Simulation summary

| Compound | Space group | Case | Theory | Volume [Å³ per atom] |
|---|---|---|---|---|
| HfNbPtS6 | #156 | uniaxially strained by +1% along [11-20] | r²SCAN+D3(BJ) | 20.2 |
| KYCl2Br2 | #160 | - | PBEsol | 29.7 |
| Sb2AgTe4 | #156 | - | r²SCAN+rVV10 | 31.5 |
| ordered In0.5Ga0.5P0.5As0.5 | #8 | - | PBEsol | 24.0 |
| Cu8Ge | #139 | at 5 gigapascals | r2SCAN | 11.5 |
| Rh2Al2Sn | #164 | - | r2SCAN | 16.7 |
| RhAl5Ir3 | Imm2 | - | MACE-MPA-0 (machine-learned potential) | 14.2 |
| Sc2FeGa4Sn2 | I4/mmm | - | r2SCAN | 18.9 |